r2SCAN gives LaN (space group P63/mmc) (using the YN cell parameters) a density of states within about 0.2 eV of the Fermi level of 0.205 states/eV per atom and a mean Fermi velocity of 3.600 10⁵ m/s.